formula & symmetry & functional & result \\
\hline
trigonal Fe$_5$Si & P$\bar{3}$m1 & r²SCAN+DMFT at 600 K with a fixed double counting & change in resistivity ρ on lowering the assumed scattering rate from Γ to Γ/10 7 %; DMFT power factor in the paramagnetic state at 600 K 0.0 μW/(cm K²); DMFT-calculated κ$_{el}$ at 600 K 11.0 W/m-K \\
hexagonal Nb$_2$Mn$_3$Ir & P6$_3$/mmc & r²SCAN+DMFT at 600 K with a fixed double counting & change in resistivity ρ on lowering the assumed scattering rate from Γ to Γ/10 49 % \\